DFT results

Q: What does r2SCAN+rVV10 shifted to the HSE06 gap give for Br8 Ca2 Na1 Sc1 (#10)?
A: The refractive index (589 nm, 31° from c) is 1.85, the refractive index n at 30° from [100] (λ = 589 nm) is 1.88 and the n (E ∥ b, λ = 589 nm) is 1.89.

Task: estimate the r2SCAN result for YZnAlGe2 (P3m1).
Answer: Y-site Vzz 0.61 ×10²¹ V/m², ηQ(Y) 0.00, Zn-site Vzz 2.23 ×10²¹ V/m², ηQ(Zn) 0.00, magnitude of the Zn quadrupole coupling constant 6.59 MHz and highest nuclear quadrupole resonance frequency of zinc 1.98 MHz

Task: estimate the r2SCAN result for Cu1 Ir1 La4 (#11).
Answer: absorption cross section per unit volume of a small sphere in water from 400 to 700 nm 22 μm²/μm³ and absorption cross section per unit volume of a small sphere in water from 700 to 1350 nm 4.4 μm²/μm³

Task: estimate the r2SCAN+rVV10 result for C12H14F3NO4SSn (#2).
Answer: S-site Vzz -2.56 ×10²¹ V/m², ηQ(S) 0.58, magnitude of the S quadrupole coupling constant 4.30 MHz and highest nuclear quadrupole resonance frequency of sulfur 2.27 MHz